{"formula": "RhBa6Se2I3", "sg": "C2/m", "xc": "r2SCAN+rVV10", "electric field gradient V_zz at Rh [×10²¹ V/m²]": -12.6, "electric field gradient asymmetry η at the rhodium nucleus": 0.70, "electric field gradient V_zz at Se [×10²¹ V/m²]": 1.84, "electric field gradient asymmetry η at the selenium nucleus": 0.43}
{"formula": "BaCa4Te5", "sg": "C2/m", "xc": "r2SCAN+rVV10", "enthalpy of formation [eV/atom]": -1.94}
{"formula": "ScNiRhGe3", "sg": "I4/mmm", "xc": "r2SCAN meta-GGA", "atomic volume [Å³/atom]": 16.2}
{"formula": "Zn6Co6La", "sg": "Immm", "xc": "r2SCAN meta-GGA", "bulk resistivity times mean free path along the axis where the product is largest [×10⁻¹⁶ Ω m²]": 28.6, "transport spin polarization P_t [%]": 69}
{"formula": "CH6N6O5", "sg": "P-1", "xc": "r2SCAN+rVV10", "electric field gradient V_zz at C [×10²¹ V/m²]": 2.52, "electric field gradient asymmetry η at the carbon nucleus": 0.32}
{"formula": "Y12Cu6Al", "sg": "Im-3", "xc": "r2SCAN meta-GGA", "number of 4d electrons per yttrium atom in filled states": 2.1, "occupied Y 4d band center relative to the Fermi level [eV]": -1.50, "number of 3d electrons per copper atom in filled states": 9.7, "occupied Cu 3d band center relative to the Fermi level [eV]": -3.55, "number of 3p electrons per aluminum atom in filled states": 2.8, "occupied Al 3p band center relative to the Fermi level [eV]": -1.55}
{"formula": "UAsSe", "sg": "P4/nmm", "xc": "r2SCAN meta-GGA", "average interband ε₂ between 800 and 2500 nm": 21}
{"formula": "SnAu4MgSc2", "sg": "R-3m", "xc": "r2SCAN meta-GGA", "average Bader charge of Sc [e]": 1.65, "average Bader charge of Mg [e]": 1.62, "average Bader charge of Au [e]": -1.28, "average Bader charge of Sn [e]": 0.21}
{"formula": "FeSrN2", "sg": "P-1", "xc": "r2SCAN meta-GGA", "effective mass of holes at 14° to the b-axis [m_e]": 2.2, "m_h* (11° from a*) [m_e]": 7.2, "hole effective mass at 11° from the normal to the ab plane [m_e]": 11}
{"formula": "GaAu4Mg3", "sg": "P4/mmm", "xc": "r2SCAN meta-GGA", "N_5d(E_F) of Au in states/(eV·Au atom)": 0.054, "N_4s(E_F) of Ga in states/(eV·Ga atom)": 0.093, "N_4p(E_F) of Ga in states/(eV·Ga atom)": 0.41}
{"formula": "BaNa2P2O7", "sg": "R32", "xc": "r2SCAN + spin-orbit coupling", "spin splitting ΔE_VB [meV]": 3, "spin splitting of the conduction band [meV]": 0.00}
{"formula": "GaMg2Sc", "sg": "P4/mmm", "xc": "r2SCAN meta-GGA", "small-sphere absorption in water over the 400–700 nm range [μm²/μm³]": 18, "small-sphere absorption in water over the 700–1350 nm range [μm²/μm³]": 6.1}